Compound; Case; Theory; Remark; Result
amorphous Ga0.4O0.6; In replacing Ga, mean over sites, Fermi level at the valence band's top, against tetragonal In and α-Ga; r2SCAN; "the same calculation in HSE06 failed its lab check; a learned potential made the glass"; "E_form for charge state +1 1.04 eV; E_form for charge state 0 1.01 eV; E_form for charge state -2 7.55 eV"
amorphous Si0.3636N0.1818O0.4545; Sn replacing Si, site-averaged, E_F at VBM, referenced to α-Sn (grey) and elemental Si; r2SCAN; "the same calculation in HSE06 failed its lab check in oxides; a learned potential made the glass"; "E_form for charge state +1 4.78 eV; E_form for charge state 0 4.43 eV; E_form for charge state -1 7.12 eV; E_form for charge state -2 9.67 eV"